Computed values

With PET-OMAD-S (machine-learned potential), we obtain for CdScAu2Si2 in P-6m2 a bulk modulus B0 of 107 GPa.

Calculations on In4Al2NAs5 in Pm (constrained to the In4Al2NP5 lattice) with HISS yield a computed Eg (direct) of 0.199 eV.

Calculations on lithium orthoniobate in I4/mmm (-1.5% (110) biaxial strain) with PBEsol yield a lowest Γ-point phonon frequency excluding acoustic modes (imaginary reported as negative) of -79.09 cm⁻¹.

Calculations on CeNiAs in P63/mmc with PBEsol+U yield a mean atomic volume of 18.5 A^3/atom.

Calculations on Ta5Rh in P4/mmm (-2% (001) biaxial strain) with HSE06 yield a N(E) within ~0.2 eV of EF of 0.605 states/eV per atom and an avg. in-plane stress (+ = tension) of -6.185 GPa.

With HSEsol, we obtain for iridium monoboride in P4/nmm a N(E) within ~0.2 eV of EF of 0.230 states/eV per atom and an average Fermi velocity of 6.856 10⁵ m/s.

With GAM, we obtain for rubidium dichloroiodide in P63/mmc (remark: without LO-TO splitting) a top zone-centre optical mode of 254 cm⁻¹.

Calculations on Rb2K3AgO2Te in Pmm2 (+3% (100) biaxial strain) with MACE-MPA-0 (machine-learned potential) yield a mean atomic volume of 33.9 A^3/atom.

With MS0, we obtain for AgGaSe2 in P-4m2 (+0.8% uniaxial strain along [110]) a computed band gap of 0.16 eV. As measured, unstrained AgGaSe2 (I-42d) has a band gap of 1.8 eV.

With TM, we obtain for Rh2CuGe in Fm-3m a ΔEf of -0.46 eV per atom.

With PBEsol, we obtain for Mg6TeS4Se in Cm a bulk modulus B0 of 51 GPa.

With optB88-vdW, we obtain for ThSiSe in I4/mmm (strained +4.5% in shear between [110] and [001]) a computed band gap of 0.00 eV.

With r2SCAN, we obtain for BaMg2SeS2 in Immm (uniaxial strain ∥ [001]: -3%) a strain energy Es of 6.288 meV/atom and a uniaxial stress (tension positive) of -2.829 GPa.

With rVV10, we obtain for fluorine in R-3m (pressure: 1.5 GPa) (remark: without LO-TO splitting) a top zone-centre optical mode of 898 cm⁻¹.

With r2SCAN, we obtain for Nb2TiNi in P4mm a ΔEf of -0.09 eV per atom.

With HISS, we obtain for MnGeF6 in P-1 a computed band gap of 6.45 eV.

Calculations on Hf3Sb in Pm-3m with PET-OMat-S (machine-learned potential) yield an elastic tensor component C11 of 103.8 GPa, an elastic tensor component C12 of 119.0 GPa and an elastic tensor component C44 of 67.65 GPa.

Calculations on NdCuP2 in I-4m2 with PBEsol yield a mean atomic volume of 17.7 A^3/atom.

With PBEsol, we obtain for Hf3ZrSn2C2 in P3m1 a bulk modulus B0 of 146 GPa.

Calculations on RbTaF6 in Fm-3m (+3% uniaxial strain along [111]) with GW (G0W0@r2SCAN) yield a computed band gap of 11.41 eV.

With OFR2, we obtain for GaTiO in P4/nmm a mean atomic volume of 13.8 A^3/atom.

Calculations on BaGaPO in P3m1 with r2SCAN (remark: doubtful) yield a conduction-band effective mass of 0.30 m₀.

Calculations on MoNi2 in Cmcm with HSE06 yield a N(E) within ~0.2 eV of EF of 0.354 states/eV per atom.

Calculations on Pd7Cu in Fm-3m with r2SCAN yield a mean atomic volume of 14.5 A^3/atom.